Calculated properties

r2SCAN-L gives Mg2Hf2CuAgZn2 in No. 115 (remark: doubtful: it includes the strain energy of another functional's geometry) an energy of mixing from MgHfCuZn and MgHfAgZn in the F-43m structure of 0.025 meV/atom.